Simulation summary

## Pb2Bi2Te5 (P3m1)
r²SCAN+rVV10 results
E_form: -0.34 eV/atom
expt.: Pb2Bi2Te5 (P-3m1): formation enthalpy -0.259 eV/atom

## Cs5Co2Fe2O9 (P1)
r²SCAN+rVV10 results
mass density: 5.08 g/cc
energy relative to competing phases: 34 meV per atom
E_coh per atom: 4.36 eV/atom
DOS(EF): 0.34 per eV per atom

## NaCuMnSe2 (P21/m)
r2SCAN meta-GGA results
mass density: 4.79 g/cc
E_coh per atom: 3.50 eV/atom

## TiFe6Al6 (P6/mmm)
r2SCAN meta-GGA results
V/N: 13.5 Å³/atom

## Cs2Hg3Te4 (Pbcn)
r²SCAN+rVV10 results
G-modulus: 9 GPa
E-modulus: 24 GPa

## Ca4SbPO (I4mm)
diffusion Monte Carlo on cohesion (with LDA's fixed nodes) results
E_coh (DMC): 4.12 eV/atom

## FeClF2 (P4/mmm)
r²SCAN+U results
E_form: -2.04 eV/atom

## HfIrSi (Pnma)
r2SCAN meta-GGA results
magnetic moment per atom: 0.00 μ_B/atom

## AgNiF3 (Pnma)
r²SCAN+U fit to orders, Monte Carlo results
Néel temperature from energy mapping: 138 K

## NaV4O8 (Pm)
r²SCAN+U results
E_form: -2.36 eV/atom

## Tm4MgS7 (Cm)
r2SCAN meta-GGA results
V/N: 21.2 Å³/atom

## CsRbThBr6 (I-4)
r²SCAN+rVV10 results
mass density: 4.56 g/cc
energy relative to competing phases: 6 meV per atom
E_coh per atom: 3.93 eV/atom

## CsCrCl3 (Pm-3m)
r2SCAN meta-GGA results
site magnetic moment (max.): 3.58 μB
μ0M: 0.36 T
magnitude of the spin polarization at the Fermi level: 100 %
energy of the lowest non-ferromagnetic order relative to the ferromagnetic state: 63 meV per magnetic atom
expt.: CsCrCl3 (phase not stated): ordered moment 3.2 μB (for Cr, neutron diffraction)

## CsScCl3 (P6_3/mmc)
HSEsol results
magnetic moment per atom: 0.00 μ_B/atom

## LiPO2F2 (P42mc)
r2SCAN meta-GGA results
mass density: 2.24 g/cc
energy relative to competing phases: 24 meV per atom
E_coh per atom: 4.72 eV/atom

## EuHBr (P4/nmm)
r2SCAN meta-GGA results
mass density: 6.21 g/cc
energy relative to competing phases: -36 meV per atom
E_coh per atom: 3.51 eV/atom